First-principles data

formula, space group, method, remark, mean distance d_avg of the 9 nearest atoms from the Cu site [angstrom]
Ga4CuAu, "Pmn2_1, no. 31", PBEsol, doubtful: the result may have an error that comes from the set-up or the analysis, 2.642